Simulation summary

Within DFT (r2SCAN), Y24Al7RuO48 in P1, #1 is found to have a V/N of 13 A^3/atom.
As2P2S7 in P21/c was studied in hybrid DFT (HSE06), where its calculated band-gap energy equals 3.3 eV.
Within DFT (r2SCAN), ordered Ge0.5Si0.5O2 in P3121, #152 is found to have an electronic part of the relative permittivity at the r²SCAN level of 2.63.
TaNb6Au(321) in Pm-3, #200 was studied in DFT (r2SCAN), where its surface energy σ equals 2.5 J m⁻².
Experiment gives MoC (P-6m2) a density of 8.774 g/cm³ (WC type, 298 K, theoretical, from lattice constants). Within DFT (r2SCAN), γ-MoC in P-6m2, #187 is found to have a D_calc of 8.66 g/cc, a formation energy with respect to competing phases of -58 meV atom⁻¹, a cohesive energy of the solid of 6.77 eV atom⁻¹ and a total DOS at the Fermi energy of 0.19 per eV per atom.
Na3Au3Bi2 in R-3m, #166 was studied in HSE06 with spin-orbit coupling, where its HSE06 band gap reduction due to spin-orbit coupling equals 0.00 eV.
Within r2SCAN+rVV10, the (111) surface of GaBi2Te in P4/mmm (remark: perhaps lowered by a distortion) is found to have a surface energy σ of 0.3 J m⁻².
Within DFT (r2SCAN), the (102) surface of Ba2MnSi2O7 in P-421m (remark: perhaps lowered by a distortion) is found to have a surface energy σ of 0.9 J m⁻².
BaZn2(AsO4)2 in P21/c, #14 was studied in r2SCAN+rVV10, where its V/N equals 13 A^3/atom.
Within RPA, on RPBE's structures, the (112) surface of HfNb2Mo in Immm is found to have a ΔE_ads of CO at the RPA level of -2.21 eV.
Within RPBE, Y2NiGaGe5(113) in Amm2, #38 is found to have a N adsorption energy (RPBE) of -0.32 eV.
ZnBeS2 in R3m was studied in DFT (r2SCAN), where its V/N equals 17 A^3/atom.
Within r2SCAN+rVV10, MgHgSn2P4(100) in I-4, #82 is found to have an E_vac − E_VBM of 5.3 eV.
NaInTe2 in I4/mcm was studied in r2SCAN+rVV10, where its elongation ratio of the Wulff shape equals 2.26, its equilibrium morphology flatness equals 1, its largest {hkl} Wulff area fraction equals 35 %, its mean specific surface energy of the Wulff polyhedron equals 0.32 J m⁻², its formation energy at a particle size of 5 nm equals -0.644 eV atom⁻¹ and its Wadell sphericity of the Wulff polyhedron equals 0.88.
Within r2SCAN+rVV10, ordered HgSe0.25S0.75 in P-43m, #215 is found to have a D_calc of 7.68 g/cc, a formation energy with respect to competing phases of 42 meV atom⁻¹ and a cohesive energy of the solid of 2.05 eV atom⁻¹.
Mn2FeAl3 in P4/mmm, #123 was studied in DFT (r2SCAN), where its formation enthalpy equals -0.3 eV atom⁻¹.